Crystal & Case & Theory & Remark & Result \\
\hline
amorphous mixed oxide of indium, gallium and zinc in the atomic proportions 1:3:6 & O vacancy (charge +1; the missing O was bonded to 1 Ga and 2 Zn; nearest metals Ga at 1.6 Å, Zn at 1.7 Å, Zn at 2.6 Å, Ga at 3.0 Å and Zn at 3.7 Å) & LAK on r2SCAN geometries & not checked against measurements; a learned potential made the glass; this form is never the stable one in HSE06 & standard deviation of the complete electron paramagnetic resonance line shape from hyperfine coupling to indium, gallium and hydrogen nuclei 38.0 mT; root-mean-square width of the entire electron spin resonance spectrum arising from indium, gallium and hydrogen hyperfine interactions (neglecting the nucleus that broadens it most) 0.7 mT; spin participation ratio (as a fraction of a cell of about 150 atoms) 0.049 \\
amorphous mixed oxide of indium, gallium and zinc in the atomic proportions 1:3:2 & O vacancy (charge +1; the missing O was bonded to 1 In and 2 Ga; nearest metals Ga at 1.8 Å, Ga at 1.9 Å, In at 2.7 Å, Zn at 3.4 Å and In at 3.5 Å) & LAK on r2SCAN geometries & not checked against measurements; a learned potential made the glass; this form is never the stable one in HSE06 & standard deviation of the complete electron paramagnetic resonance line shape from hyperfine coupling to indium, gallium and hydrogen nuclei 46.3 mT; root-mean-square width of the entire electron spin resonance spectrum arising from indium, gallium and hydrogen hyperfine interactions (neglecting the nucleus that broadens it most) 32.5 mT; spin participation ratio (as a fraction of a cell of about 170 atoms) 0.054 \\
non-crystalline In-Zn oxide of metal composition In:Zn = 1:3 & O vacancy (charge +1; the missing O was bonded to 1 In and 3 Zn; nearest metals Zn at 1.9 Å, Zn at 1.9 Å, Zn at 2.5 Å, In at 2.6 Å and In at 3.3 Å) & LAK on r2SCAN geometries & not checked against measurements; a learned potential made the glass; it may ionize in a larger cell; this form is never the stable one in HSE06 & standard deviation of the complete electron paramagnetic resonance line shape from hyperfine coupling to indium, gallium and hydrogen nuclei 12.7 mT; root-mean-square width of the entire electron spin resonance spectrum arising from indium, gallium and hydrogen hyperfine interactions (neglecting the nucleus that broadens it most) 11.1 mT; spin participation ratio (as a fraction of a cell of about 150 atoms) 0.090 \\
amorphous InGaZnO4 of low density (4.75 g/cm³) & O vacancy holding one H (charge 0; as H on metal; the missing O was bonded to 2 In, 1 Ga and 1 Zn; nearest metals Zn at 2.0 Å, Ga at 2.2 Å, In at 2.6 Å, In at 2.9 Å and Ga at 3.2 Å) & HSE06 on r2SCAN geometries & not checked against measurements; a learned potential made the glass; this form is never the stable one in HSE06 & standard deviation of the complete electron paramagnetic resonance line shape from hyperfine coupling to indium, gallium and hydrogen nuclei 744.3 mT; root-mean-square width of the entire electron spin resonance spectrum arising from indium, gallium and hydrogen hyperfine interactions (neglecting the nucleus that broadens it most) 32.2 mT; spin participation ratio (as a fraction of a cell of about 170 atoms) 0.019 \\
amorphous mixed oxide of indium, gallium and zinc in the atomic proportions 4:1:1 & O vacancy (charge +1) & LAK on r2SCAN geometries & not checked against measurements; a learned potential made the glass; such forms are almost never the stable ones; most sites may ionize in a larger cell & second-moment width √M$_2$ of the whole EPR spectrum from In, Ga and H hyperfine couplings (mean value for 11 sites) 253.7 mT; standard deviation σ of the entire electron paramagnetic resonance spectrum due to indium, gallium and hydrogen hyperfine splittings, smallest of 11 sites 65.8 mT; σ of the entire EPR pattern (In, Ga and H hfs), max of 11 sites 662.3 mT; 1σ scatter over 11 sites in the square root of the second central moment of the full ESR spectrum from In, Ga and H hyperfine splittings 165.7 mT \\
amorphous mixed oxide of indium, gallium and zinc in the atomic proportions 2:1:2 & interstitial H (charge 0; with a neutral H atom or a hole on O) & r2SCAN meta-GGA & not checked against measurements; a learned potential made the glass; such forms are almost never the stable ones; most sites ionize in HSE06 & second-moment width √M$_2$ of the whole EPR spectrum from In, Ga and H hyperfine couplings (mean value for 6 sites) 17.5 mT; standard deviation σ of the entire electron paramagnetic resonance spectrum due to indium, gallium and hydrogen hyperfine splittings, smallest of 6 sites 15.4 mT; σ of the entire EPR pattern (In, Ga and H hfs), max of 6 sites 21.4 mT; 1σ scatter over 6 sites in the square root of the second central moment of the full ESR spectrum from In, Ga and H hyperfine splittings 2.2 mT \\
non-crystalline Ga-Zn oxide of metal composition Ga:Zn = 1:2 & O vacancy holding one H (charge 0; as H on metal; the missing O was bonded to 4 Zn; nearest metals Zn at 1.7 Å, Zn at 2.0 Å, Zn at 2.3 Å, Zn at 2.7 Å and Zn at 3.2 Å) & r2SCAN meta-GGA & not checked against measurements; a learned potential made the glass; it may ionize in a larger cell; this form is never the stable one in HSE06 & standard deviation of the complete electron paramagnetic resonance line shape from hyperfine coupling to indium, gallium and hydrogen nuclei 109.0 mT; root-mean-square width of the entire electron spin resonance spectrum arising from indium, gallium and hydrogen hyperfine interactions (neglecting the nucleus that broadens it most) 1.3 mT; spin participation ratio (as a fraction of a cell of about 160 atoms) 0.034 \\
non-crystalline Ga-Zn oxide of metal composition Ga:Zn = 5:1 & O vacancy (charge +1; the missing O was bonded to 3 Ga; nearest metals Ga at 1.6 Å, Ga at 2.0 Å, Ga at 2.1 Å, Zn at 3.1 Å and Ga at 3.1 Å) & r2SCAN meta-GGA & not checked against measurements; a learned potential made the glass; this form is never the stable one in HSE06 & standard deviation of the complete electron paramagnetic resonance line shape from hyperfine coupling to indium, gallium and hydrogen nuclei 128.3 mT; root-mean-square width of the entire electron spin resonance spectrum arising from indium, gallium and hydrogen hyperfine interactions (neglecting the nucleus that broadens it most) 7.7 mT; spin participation ratio (as a fraction of a cell of about 170 atoms) 0.027 \\
non-crystalline Ga-Zn oxide of metal composition Ga:Zn = 1:1 & O vacancy holding one H (charge 0; as H on metal; the missing O was bonded to 2 Ga and 1 Zn; nearest metals Ga at 1.6 Å, Ga at 2.0 Å, Zn at 2.2 Å, Ga at 3.3 Å and Ga at 3.5 Å) & HSE06 on r2SCAN geometries & not checked against measurements; a learned potential made the glass; it may ionize in a larger cell; this form is never the stable one in HSE06 & standard deviation of the complete electron paramagnetic resonance line shape from hyperfine coupling to indium, gallium and hydrogen nuclei 152.7 mT; root-mean-square width of the entire electron spin resonance spectrum arising from indium, gallium and hydrogen hyperfine interactions (neglecting the nucleus that broadens it most) 5.9 mT; spin participation ratio (as a fraction of a cell of about 160 atoms) 0.024 \\
amorphous mixed oxide of indium, gallium and zinc in the atomic proportions 1:1:2 & O vacancy (charge +1; the missing O was bonded to 2 In and 2 Zn; nearest metals Zn at 2.0 Å, In at 2.1 Å, In at 2.3 Å, Zn at 2.4 Å and In at 3.2 Å) & HSE06 on r2SCAN geometries & not checked against measurements; a learned potential made the glass; this form is never the stable one in HSE06 & standard deviation of the complete electron paramagnetic resonance line shape from hyperfine coupling to indium, gallium and hydrogen nuclei 268.5 mT; root-mean-square width of the entire electron spin resonance spectrum arising from indium, gallium and hydrogen hyperfine interactions (neglecting the nucleus that broadens it most) 54.2 mT; spin participation ratio (as a fraction of a cell of about 160 atoms) 0.066 \\
non-crystalline In-Zn oxide of metal composition In:Zn = 2:1 & O vacancy (charge +1; the missing O was bonded to 3 In and 1 Zn; nearest metals In at 1.8 Å, In at 2.2 Å, Zn at 2.2 Å, In at 2.8 Å and In at 3.6 Å) & r2SCAN meta-GGA & not checked against measurements; a learned potential made the glass; it may ionize in a larger cell; this form is never the stable one in HSE06 & standard deviation of the complete electron paramagnetic resonance line shape from hyperfine coupling to indium, gallium and hydrogen nuclei 374.2 mT; root-mean-square width of the entire electron spin resonance spectrum arising from indium, gallium and hydrogen hyperfine interactions (neglecting the nucleus that broadens it most) 42.2 mT; spin participation ratio (as a fraction of a cell of about 170 atoms) 0.064 \\
amorphous In-Ga oxide (In:Ga = 1:2) & O vacancy holding one H (charge 0; as H on metal; the missing O was bonded to 3 In and 1 Ga; nearest metals Ga at 1.8 Å, In at 2.2 Å, In at 2.4 Å, In at 2.8 Å and Ga at 3.0 Å) & r2SCAN meta-GGA & not checked against measurements; a learned potential made the glass; this form is never the stable one in HSE06 & standard deviation of the complete electron paramagnetic resonance line shape from hyperfine coupling to indium, gallium and hydrogen nuclei 263.0 mT; root-mean-square width of the entire electron spin resonance spectrum arising from indium, gallium and hydrogen hyperfine interactions (neglecting the nucleus that broadens it most) 40.6 mT; spin participation ratio (as a fraction of a cell of about 180 atoms) 0.045 \\
non-crystalline In-Ga oxide of metal composition In:Ga = 1:1 & O vacancy (charge +1; the missing O was bonded to 2 In and 1 Ga; nearest metals In at 1.9 Å, In at 2.0 Å, Ga at 2.3 Å, Ga at 3.6 Å and Ga at 3.6 Å) & HSE06 on r2SCAN geometries & not checked against measurements; a learned potential made the glass; this form is never the stable one in HSE06 & standard deviation of the complete electron paramagnetic resonance line shape from hyperfine coupling to indium, gallium and hydrogen nuclei 397.0 mT; root-mean-square width of the entire electron spin resonance spectrum arising from indium, gallium and hydrogen hyperfine interactions (neglecting the nucleus that broadens it most) 102.9 mT; spin participation ratio (as a fraction of a cell of about 180 atoms) 0.039 \\
amorphous Ga2O3 & O vacancy holding one H (charge 0; as H on metal; the missing O was bonded to 4 Ga; nearest metals Ga at 1.6 Å, Ga at 2.0 Å, Ga at 2.2 Å, Ga at 2.2 Å and Ga at 3.3 Å) & LAK on r2SCAN geometries & not checked against measurements; a learned potential made the glass; it may ionize in a larger cell; this form is never the stable one in HSE06 & standard deviation of the complete electron paramagnetic resonance line shape from hyperfine coupling to indium, gallium and hydrogen nuclei 90.4 mT; root-mean-square width of the entire electron spin resonance spectrum arising from indium, gallium and hydrogen hyperfine interactions (neglecting the nucleus that broadens it most) 39.5 mT; spin participation ratio (as a fraction of a cell of about 180 atoms) 0.045 \\
non-crystalline In-Zn oxide of metal composition In:Zn = 1:2 & O vacancy holding one H (charge 0; as H on metal; the missing O was bonded to 3 Zn; nearest metals Zn at 1.6 Å, Zn at 1.7 Å, Zn at 2.8 Å, Zn at 3.1 Å and In at 3.2 Å) & HSE06 on r2SCAN geometries & not checked against measurements; a learned potential made the glass; this form is never the stable one in HSE06 & standard deviation of the complete electron paramagnetic resonance line shape from hyperfine coupling to indium, gallium and hydrogen nuclei 213.8 mT; root-mean-square width of the entire electron spin resonance spectrum arising from indium, gallium and hydrogen hyperfine interactions (neglecting the nucleus that broadens it most) 5.3 mT; spin participation ratio (as a fraction of a cell of about 160 atoms) 0.046 \\
non-crystalline Ga-Zn oxide of metal composition Ga:Zn = 1:5 & interstitial H (charge 0; as H on metal; nearest metals Zn at 1.7 Å, Zn at 1.7 Å, Zn at 2.4 Å, Ga at 3.0 Å and Ga at 3.3 Å) & r2SCAN meta-GGA & not checked against measurements; a learned potential made the glass; this form is never the stable one in HSE06 & standard deviation of the complete electron paramagnetic resonance line shape from hyperfine coupling to indium, gallium and hydrogen nuclei 10.2 mT; root-mean-square width of the entire electron spin resonance spectrum arising from indium, gallium and hydrogen hyperfine interactions (neglecting the nucleus that broadens it most) 1.3 mT; spin participation ratio (as a fraction of a cell of about 150 atoms) 0.068 \\
non-crystalline In-Zn oxide of metal composition In:Zn = 1:1 & O vacancy (charge +1; the missing O was bonded to 2 In and 1 Zn; nearest metals In at 2.0 Å, Zn at 2.1 Å, In at 2.3 Å, In at 3.1 Å and Zn at 3.8 Å) & HSE06 on r2SCAN geometries & not checked against measurements; a learned potential made the glass; it may ionize in a larger cell; this form is never the stable one in HSE06 & standard deviation of the complete electron paramagnetic resonance line shape from hyperfine coupling to indium, gallium and hydrogen nuclei 549.4 mT; root-mean-square width of the entire electron spin resonance spectrum arising from indium, gallium and hydrogen hyperfine interactions (neglecting the nucleus that broadens it most) 15.0 mT; spin participation ratio (as a fraction of a cell of about 160 atoms) 0.030 \\
non-crystalline In-Zn oxide of metal composition In:Zn = 1:5 & O vacancy (charge +1) & LAK on r2SCAN geometries & not checked against measurements; a learned potential made the glass; such forms are almost never the stable ones; most sites may ionize in a larger cell & second-moment width √M$_2$ of the whole EPR spectrum from In, Ga and H hyperfine couplings (mean value for 11 sites) 110.8 mT; standard deviation σ of the entire electron paramagnetic resonance spectrum due to indium, gallium and hydrogen hyperfine splittings, smallest of 11 sites 2.5 mT; σ of the entire EPR pattern (In, Ga and H hfs), max of 11 sites 415.9 mT; 1σ scatter over 11 sites in the square root of the second central moment of the full ESR spectrum from In, Ga and H hyperfine splittings 139.5 mT \\
amorphous mixed oxide of indium, gallium and zinc in the atomic proportions 1:4:1 & O vacancy (charge +1; the missing O was bonded to 1 In and 3 Ga; nearest metals Ga at 1.8 Å, Ga at 2.1 Å, Ga at 2.5 Å, In at 2.5 Å and Ga at 3.2 Å) & LAK on r2SCAN geometries & not checked against measurements; a learned potential made the glass; this form is never the stable one in HSE06 & standard deviation of the complete electron paramagnetic resonance line shape from hyperfine coupling to indium, gallium and hydrogen nuclei 143.1 mT; root-mean-square width of the entire electron spin resonance spectrum arising from indium, gallium and hydrogen hyperfine interactions (neglecting the nucleus that broadens it most) 8.9 mT; spin participation ratio (as a fraction of a cell of about 170 atoms) 0.023 \\
non-crystalline In-Ga oxide of metal composition In:Ga = 1:5 & interstitial H (charge 0; as unbonded H; nearest metals Ga at 2.2 Å, Ga at 2.9 Å, Ga at 3.0 Å, Ga at 3.1 Å and Ga at 3.1 Å) & HSE06 on r2SCAN geometries & not checked against measurements; a learned potential made the glass; this form is never the stable one in HSE06 & standard deviation of the complete electron paramagnetic resonance line shape from hyperfine coupling to indium, gallium and hydrogen nuclei 23.0 mT; root-mean-square width of the entire electron spin resonance spectrum arising from indium, gallium and hydrogen hyperfine interactions (neglecting the nucleus that broadens it most) 4.3 mT; spin participation ratio (as a fraction of a cell of about 180 atoms) 0.014 \\
amorphous Ga-Zn oxide (Ga:Zn = 2:1) & O vacancy (charge +1; the missing O was bonded to 1 Ga and 2 Zn; nearest metals Zn at 1.5 Å, Ga at 2.0 Å, Zn at 2.8 Å, Ga at 3.0 Å and Zn at 3.1 Å) & HSE06 on r2SCAN geometries & not checked against measurements; a learned potential made the glass; this form is never the stable one in HSE06 & standard deviation of the complete electron paramagnetic resonance line shape from hyperfine coupling to indium, gallium and hydrogen nuclei 28.6 mT; root-mean-square width of the entire electron spin resonance spectrum arising from indium, gallium and hydrogen hyperfine interactions (neglecting the nucleus that broadens it most) 1.8 mT; spin participation ratio (as a fraction of a cell of about 170 atoms) 0.042 \\
amorphous mixed oxide of indium, gallium and zinc in the atomic proportions 3:1:2 & O vacancy (charge +1; the missing O was bonded to 3 In and 1 Ga; nearest metals In at 2.0 Å, In at 2.2 Å, In at 2.3 Å, Ga at 2.9 Å and Zn at 3.2 Å) & HSE06 on r2SCAN geometries & not checked against measurements; a learned potential made the glass; this form is never the stable one in HSE06 & standard deviation of the complete electron paramagnetic resonance line shape from hyperfine coupling to indium, gallium and hydrogen nuclei 299.4 mT; root-mean-square width of the entire electron spin resonance spectrum arising from indium, gallium and hydrogen hyperfine interactions (neglecting the nucleus that broadens it most) 107.9 mT; spin participation ratio (as a fraction of a cell of about 170 atoms) 0.051 \\
amorphous mixed oxide of indium, gallium and zinc in the atomic proportions 1:2:1 & interstitial H (charge 0; as H on metal; nearest metals Zn at 1.8 Å, Ga at 2.2 Å, In at 3.2 Å, In at 3.3 Å and Ga at 3.3 Å) & r2SCAN meta-GGA & not checked against measurements; a learned potential made the glass; the structure isn't a minimum in HSE06; this form is never the stable one in HSE06 & standard deviation of the complete electron paramagnetic resonance line shape from hyperfine coupling to indium, gallium and hydrogen nuclei 18.7 mT; root-mean-square width of the entire electron spin resonance spectrum arising from indium, gallium and hydrogen hyperfine interactions (neglecting the nucleus that broadens it most) 6.3 mT; spin participation ratio (as a fraction of a cell of about 170 atoms) 0.026 \\
amorphous mixed oxide of indium, gallium and zinc in the atomic proportions 5:1:6 & O vacancy (charge +1; the missing O was bonded to 1 In, 1 Ga and 2 Zn; nearest metals Ga at 1.6 Å, In at 2.1 Å, Zn at 2.2 Å, Zn at 2.9 Å and Zn at 2.9 Å) & HSE06 on r2SCAN geometries & not checked against measurements; a learned potential made the glass; it may ionize in a larger cell; this form is never the stable one in HSE06 & standard deviation of the complete electron paramagnetic resonance line shape from hyperfine coupling to indium, gallium and hydrogen nuclei 155.3 mT; root-mean-square width of the entire electron spin resonance spectrum arising from indium, gallium and hydrogen hyperfine interactions (neglecting the nucleus that broadens it most) 31.1 mT; spin participation ratio (as a fraction of a cell of about 160 atoms) 0.057 \\